DFT results

Formula	Symmetry	Theory	Remark	top zone-centre optical mode [cm^-1]
Ti4C	I41/amd	HSE	without LO-TO splitting	579